DFT results

crystal	symmetry	case	functional	remark	result
interstitially dissolved B at the [001] symmetric tilt Σ5 (310) boundary in CsCl-type RuAl	-	1 solute atom per 0.84 nm²	r²SCAN	not checked against measurements	change in ideal work of separation per segregant atom, Rice-Wang thermodynamic model, segregant remaining at its as-fractured site (negative if embrittling) 0.37 eV; change in work of separation per unit area (solute left in its as-cleaved position) 0.07 J/m^2; free-surface segregation energy from an interstitial site in bulk RuAl (negative if bound), solute left where the cleavage finds it -0.98 eV
reaction MoH((CH3)3CN)2Cl* → Mo((CH3)3CN)2Cl* + H* on Mo(110)	-	-	harmonic transition-state theory on RPBE//rev-vdW-DF2	a ligand is bound by another atom than usual	log10 of the forward rate constant in s⁻¹ at 200 °C 8.6; log10 of the forward rate constant in s⁻¹ at 300 °C 9.4; log10 of the forward rate constant in s⁻¹ at 400 °C 10.0
α-quartz SiO2	P3221	B on Si's site next to a vacancy of O, charge 0, spin 1/2, about C1 symmetry, nucleus: O with 2 Si at 1.61 to 1.62 Å, 1.62 Å from the atom with the most spin, the higher in isotropic coupling's size of 2 such	HSE06	-	¹⁷O A-tensor eigenvalue of smallest magnitude -83.0 MHz; principal component of A(¹⁷O) with the second-largest magnitude -84.0 MHz; principal component of A(¹⁷O) with the largest absolute value -108 MHz; core-polarization contribution to the ¹⁷O isotropic hyperfine coupling constant 4.57 MHz
gaseous MgCp(SMe)	-	-	PBE0-D3(BJ)	-	shortest center-to-ligand Mg-C distance 2.303 Å; longest Mg–C coordination distance at the Mg center 2.307 Å; central-atom-to-ligand Mg-S distance 2.292 Å; IAO partial charge of the central Mg atom 1.60 e; Bader charge of the central Mg atom 1.65 e
S at the Σ9 (221)[1-10] symmetric tilt grain boundary in fcc Ir	-	one solute atom per 0.89 nm²	r²SCAN	not checked against measurements	free surface segregation energy E_seg (bulk Ir substitutional reference, most stable site on either fracture surface, exothermic negative) -5.16 eV
the second transition state in the aqueous cleavage of the Si-Si bond of Si(SiH3)(OH)2-SiH3 (a cluster model of silicon) by NH2O⁻	-	3 further explicit waters, etchant at 1 mol/L, associative path; at this point: Si-Si breaks	ωB97M-V/SMD//B3LYP-D4	-	Si–Si(leaving group) Wiberg bond index 0.26; intrinsic atomic orbital (IAO) charge on the Si center 1.41 e; leaving Si atom charge (IAO) -0.22 e
gas-phase ligand exchange Rh(MeCp)(chd) + AlH3 → RhH(chd) + AlH2(MeCp)	-	chd: 1,3-cyclohexadiene	PW6B95-D3(BJ)//ωB97X-D3(BJ)	not checked against measurements; one step's saddle wasn't found in DFT	enthalpy of the singlet transition state for step 1 of 2 relative to the separated reactants at 298 K 2.5 kJ mol⁻¹
gas-phase ligand exchange InCp + AlH3 → InH + AlH2Cp	-	-	collision-limit rate theory on ωB97M-V//ωB97X-D3(BJ)	not checked against measurements; no saddle was found, and the real rate may be far lower; one step's saddle wasn't found in DFT	decadic logarithm of an upper limit on the probability that a collision results in reaction at 100 °C in the high-pressure limit -10.1; decadic logarithm of an upper limit on the probability that a collision results in reaction at 200 °C in the high-pressure limit -7.8; decadic logarithm of an upper limit on the probability that a collision results in reaction at 300 °C in the high-pressure limit -6.4; decadic logarithm of an upper limit on the probability that a collision results in reaction at 400 °C in the high-pressure limit -5.4